compound; space group; system; method; remark; result
P-4m2 phase of Si3Ge with thallium substituted for 6.25% of its germanium atoms (7.5×10²⁰ dopants per cm³); -; ordered alloy, periodically repeated neutral dopants, lattice constants fixed at the undoped r2SCAN values, no SOC; HSE06 on r2SCAN geometries; not checked against measurements; hole Fermi energy (E_v − E_F) with the acceptors replaced by host atoms and their holes compensated by jellium 0.295 eV
silicon (100)-(2×1) with a single fluorine on each dimer atom; -; "etch step F(g) → F (on the site's own Sn), with none of the surface's bonds parted (the first reaction of F• near the Sn-Si back bond of (*Si)2SnF2; once the site has reacted with 1 F2; Sn in place of the reacting Si atom), 1.18 nm² surface cell"; r2SCAN+rVV10; "its electronic state is in doubt; the etchant has already bound at the start; the saddle may be that of another motion"; "ΔZPE from the path's initial state to the transition state -0.02 eV; ΔZPE‡ (separated reactants → TS) 0.03 eV"
GaN(10-10), with one NH2 on each top Ga and one H on each top N; -; "Ga atom (in C2H6Ga; bonded to 2 C, and to 2 N of the surface) of the adsorbed product of the step N-H* + GaMe3 → N-GaMe2* + CH4, coverage 1.01 per nm²"; r2SCAN ΔSCF on r2SCAN+rVV10 geometries; "its lab check passed, but had no case like this; the product may have lower forms"; "binding energy offset of the gallium 2p3/2 photoemission peak from the substrate's own peak -0.05 eV; Ga 2p3/2 BE shift from the substrate line (initial-state part only) -0.29 eV; core-hole screening contribution to the Ga 2p3/2 BE shift relative to the substrate signal 0.24 eV"
clean rhenium (0001) surface; -; ordered monolayer of the carboxylic acid C7H6O2 (R-COOH → RCOO* + ½ H2, R = phenyl), 4.36 × 10¹⁴ molecules/cm², 2 per cell; rev-vdW-DF2; not checked against measurements; WF of the uncoated surface 5.28 eV
amorphous indium gallium oxide with an atomic In:Ga ratio of 3:1; -; "Ga atom (neighbours O at 1.82, 1.82, 1.86 and 1.90 Å; nearest metal Ga at 3.17 Å), quenched sample no. 7, free of defects"; DFT-r2SCAN; "not checked against measurements; a learned potential made the glass"; initial-state chemical shift of the Ga 1s binding energy from its mean in the defect-free film -0.41 eV
p(2×2)-O on Ir(111) at a quarter monolayer in fcc hollows; -; "band of the skeletal bend at CH bonded to two C and Ir (the 3rd highest in wavenumber of 4 such; one mode per cell) at the reacting site after the step RuCp2 → Ru(C5H5)* + C5H5*, cell area 1.0 nm²"; DFT-PBEsol; "not checked against measurements; the product may have lower forms"; I_IR per cell (E ⊥ surface) 0.0 km/mol
HCHO adsorbed on Al-terminated NiAl(100); -; -; rev-vdW-DF2; -; "shortest C-Al distance (adsorbate C, surface Al) 2.09 angstrom; shortest O-Al distance (adsorbate O, surface Al) 1.87 angstrom; C–H bond length in the adsorbate 1.10 angstrom; C–O bond length in the adsorbate 1.50 angstrom"
Co(CO)3(NO)* → Co(CO)2(NO)* + CO* on the (100) face of CoSi, Co/Si-terminated, with 3.4 CO nm⁻² preadsorbed; -; surface cell area 1.17 nm²; optB88-vdW//rev-vdW-DF2; "the same calculation in rev-vdW-DF2 missed its lab check on clean surfaces' barriers; an adsorbed state may be short-lived; it may split as it lands; no saddle, as the path falls straight to the products; further bonds break past the saddle"; energy of the highest point on the proposed path relative to the adsorbed reactant 0.06 eV
bare Rh(111) surface; -; "C atom (in C3NiO3; bonded to O and Ni) of the adsorbed product of the step Ni(CO)4 → Ni(CO)3* + CO*, coverage = 1.01/nm2"; RPBE ΔSCF on r2SCAN+rVV10 geometries; "not checked against measurements; the product may have lower forms"; C 1s BE shift (adsorbate-free surface WF added, ref. C bound to O and Ni in Ni(CO)4 gas) -2.98 eV
AuAl2; Fm-3m; dissolved Ca, rich limits set by the pure elements or spontaneous vacancies, ignoring other compounds; optB86b-vdW on r2SCAN geometries; "the same calculation in r2SCAN missed its lab check; may not be converged with the cell's size; this route is in doubt"; "equilibrium E_a for Al-vacancy-assisted diffusion from the ground-state site, Au-rich 1.53 eV; equilibrium activation energy for diffusion by the Al vacancy mechanism, relative to its most stable site (Al-rich limit) 2.19 eV"
hexagonal La2O3; -; F_O–Hf_La, charge -1, spin 1/2, on the O site with 6 La at a mean 2.73 Å, about C1 symmetry, nucleus: F with 5 La at 2.59 to 2.95 Å and 2 O at 2.92 to 2.97 Å, part of the defect, 2.76 Å from the atom with the most spin; PBEsol on HSE06 geometries; "the cell is far too small for this state; in a test radical the isotropic part was over 25% off the all-electron value"; "¹⁹F isotropic hyperfine interaction A_iso 10.1 MHz; axial component b of the fluorine-19 hyperfine interaction (A∥ = a_iso + 2b) 0.70 MHz"
amorphous gallium zinc oxide with an atomic Ga:Zn ratio of 1:5; -; O atom (bonded to 1 Ga and 3 Zn at 1.86 to 2.15 Å), quenched sample no. 3, free of defects; HSE06 on r2SCAN geometries; "such values missed their lab check; a learned potential made the glass"; oxygen-17 quadrupolar coupling C_Q 3.25 MHz
C occupying an interstitial site under the Al-terminated (110) surface of gamma-TiAl; -; indices of the four-atom cell, 1.5 C atoms/nm², most stable site up to 2.15 Å deep; r2SCAN+rVV10 on rescaled rev-vdW-DF2 geometries; "the same calculation in rev-vdW-DF2 missed its lab check on pure metals; the slab may have a lower magnetic state"; "absorption energy (C referenced to gas-phase CH4 − 2 H2, negative = exothermic) 0.42 eV; E − E(C on surface) -0.93 eV"
amorphous Ga2O3; -; O atom (bonded to 3 Ga at 1.86 to 1.92 Å), defect-free, quenched sample 5; HSE06 on r2SCAN geometries; "such values missed their lab check; a learned potential made the glass"; oxygen-17 quadrupolar coupling C_Q 5.79 MHz
am-Al2O3 with a surface OH concentration of 7.2 per nm²; -; "C atom (in a molecule with no bond to the surface; bonded to 2 F and C; one of 2 alike) of intact adsorbed hexafluorobutadiene, coverage = 0.90/nm2"; HSE06 ΔSCF on r2SCAN+rVV10 geometries; "not checked against measurements; one small patch, and a learned potential made the glass; the surface is metastable, as it has a lower form"; C 1s BE shift (reference: C attached to C and 2 F in C4F6 vapor) -0.91 eV
Al3 Ta1; I4/mmm; D0₂₂-type, [010] shear on (001), only the resolved shear stress nonzero; DFT-r2SCAN; -; "minimum eigenvalue of the acoustic tensor at 14% shear strain 46.1 GPa; minimum eigenvalue of the acoustic tensor at 21% shear strain 19.6 GPa"
rock-salt MgO; -; B_Mg–Ti_Mg, charge +3, atom: Ti with 6 O at 1.92 to 2.08 Å, part of the defect; HSE06 ΔSCF on r2SCAN geometries; such values missed their lab check, which had only other elements; Ti 2p core-level binding energy shift relative to substitutional Ti on the Mg site in charge state +2 0.05 eV
amorphous In-Zn oxide (In:Zn = 1:2); -; Zn atom (bonded to 5 O at 2.04 to 2.35 Å), defect-free, quenched sample 5; HSE06 on r2SCAN geometries; "such values missed their lab check; a learned potential made the glass"; ⁶⁷Zn quadrupolar coupling constant C_Q -16.5 MHz
free-standing (111) slab of polar orthorhombic (Pca21) Hf0.5Zr0.5O2 with 5 cation layers; -; polar axis: c, ordering: alternate Hf/Zr planes, surface substitution: O → NH, count on each face: 4 per 45 Å² cell; r2SCAN on r2SCAN+rVV10 geometries; "not checked against measurements; sensitive to the arrangement of H"; difference in vacuum energy level, positively poled face minus negatively poled face -1.32 eV
ligand redistribution ScHCl2(g) + SiH4(g) → ScH2Cl(g) + SiH3Cl(g); -; -; CCSD(T)//ωB97X-D3(BJ); not checked against measurements; heat of reaction ΔH at 298 K 146.6 kJ/mol
unfunctionalized (10-10) face of ZnO in the wurtzite structure; -; "C atom (in C4H13N2Si; bonded to 3 H and N; one of 4 alike) of the adsorbed product of the step SiH(NMe2)3 → SiH(NMe2)2* + NMe2*, coverage = 0.75/nm2"; r2SCAN+rVV10; the product may have lower forms; "length of the shortest carbon–hydrogen bond 1.09 angstrom; longest C-H bond distance 1.10 angstrom; bond length d(C-N) 1.46 angstrom; z − z(top heavy atom of the adsorbate-free surface) 3.7 angstrom"
amorphous In-Ga-Zn-O (In:Ga:Zn = 2:1:3); -; "O atom (bonded to 2 In, 1 Ga and 1 Zn; 2.64 Å from the defect) at an O vacancy holding one H (charge +1; as H on metal; the missing O was bonded to 2 In and 1 Ga; nearest metals In at 2.1 Å, In at 2.3 Å, Ga at 2.7 Å, Zn at 3.0 Å and Ga at 3.2 Å)"; HSE06 on r2SCAN geometries; "such values missed their lab check; a learned potential made the glass; includes a lasting rearrangement of the glass"; oxygen-17 quadrupolar coupling C_Q -3.39 MHz
gas-phase dissociative electron attachment e⁻ + AlCl2(iPr-amd) → AlCl(iPr-amd)⁻ + Cl; -; iPr-amd: N,N'-diisopropylacetamidinato; B2GP-PLYP-D3(BJ)//ωB97X-D3(BJ); not checked against measurements; reaction threshold energy from thermochemistry at 0 K 4.52 eV
TiTaN2; I41/amd; In migration by the vacancy mechanism, an ordered alloy, on N's site, paired with a vacancy of N; DFT-r2SCAN; not checked against measurements; solute–vacancy binding energy (positive = attractive) 0.55 eV